Calculated properties

formula  system  functional  remark  initial-state O 1s binding-energy shift (relative to its element's mean in the defect-free film) [eV]  initial-state O 1s binding-energy shift (relative to the same atom without the defect) [eV]
a-InGaZnO4 (low density, 4.75 g/cc)  O atom (neighbours Ga at 1.77 Å (which has 4 O), Ga at 1.79 Å (4 O); 2.46 Å from the defect) at an O vacancy (charge 0; the missing O was bonded to 1 In, 2 Ga and 1 Zn; nearest metals Ga at 1.6 Å, In at 2.1 Å, Ga at 2.2 Å, Zn at 2.5 Å and Ga at 2.9 Å)  r2SCAN meta-GGA  not checked against measurements; a learned potential made the glass; with the core hole its sign may differ  -1.08  -0.41
amorphous In-Ga-Zn-O (In:Ga:Zn = 1:1:2)  O atom (bonded to 1 In, 1 Ga and 1 Zn; 3.29 Å from the defect) at an O vacancy (charge 0; the missing O was bonded to 2 Ga and 1 Zn; nearest metals Ga at 1.5 Å, Ga at 1.8 Å, Ga at 3.2 Å, Zn at 3.3 Å and Zn at 3.4 Å)  r2SCAN meta-GGA  not checked against measurements; a learned potential made the glass; includes a lasting rearrangement of the glass; with the core hole its sign may differ  -0.39  0.06